Calculated properties

compound	space group	functional	formation energy [eV per atom]
ZrMoS4	P-6m2	LDA	-1.22